rMS-RPBEl predicts that Ag$_{4}$CdN$_{2}$ (R-3m) (remark: doubtful: it includes the strain energy of another functional's geometry) has a formation energy of 1.0 eV/atom. SevenNet-l3i5 (machine-learned potential) gives CaBiBO4 (C2/m) (remark: without LO-TO splitting) a highest zone-center phonon frequency of 1288 cm-1. PET-OMat-S+D3(BJ) (machine-learned potential) gives rhombohedral indium(II) selenide (+2.25% shear deformation between [1-100] and [11-20]) an energy relative to the unstrained cell of 0.909 meV/atom and a shear stress of 0.468 GPa. r2SCAN meta-GGA predicts that PdNi2InSb (P3m1) (at 5 GPa) has a density of states within about 0.2 eV of the Fermi level of 0.492 states/eV per atom. DFT (PBEsol) predicts that Cd$_{2}$SnPbGe$_{2}$P$_{2}$As$_{2}$ (P1) has a formation energy of 0.0 eV/atom. LAK gives Ti$_{4}$RuIrSi$_{4}$ (C2/m) a density of states within about 0.4 eV of the Fermi level of 0.665 states/eV per atom. PET-OMat-S (machine-learned potential) predicts that Ti$_{5}$Mn$_{3}$Ge$_{4}$ (C2/m) has a shear modulus (Hill average) of 68.33 GPa, a Young's modulus (Hill average) of 175.4 GPa, a highest zone-centre vibration of the computed cell of 328.1 cm⁻¹, a Poisson's ratio (Hill average) of 0.284, a longitudinal speed of sound in a polycrystal of 5.918 km/s and a transverse speed of sound in a polycrystal of 3.252 km/s. DFT (PBEsol) predicts that Rb$_{2}$PdF$_{3}$Cl (Amm2) (+4.5% shear deformation between [001] and [010]) has a theoretical band gap of 1.6 eV. HISS gives Y2ZnIn (P4/mmm) a bulk modulus of 64 GPa. DFT-LDA gives W$_{2}$O$_{2}$ClF$_{5}$ (C2/m) (remark: doubtful: it includes the strain energy of another functional's geometry) an energy of mixing from WOF3 and WOCl3 in the Cmcm structure of 60.09 meV/atom. MACE-MPA-0 (machine-learned potential) gives InBiTa2O8 (P-1) (-0.8% biaxial strain in the (001) plane) (remark: without LO-TO splitting) a highest zone-center phonon frequency of 830 cm-1. HSE06 hybrid DFT predicts that CaHgO$_{2}$ (R-3m) has a volume of 18 Å³/atom.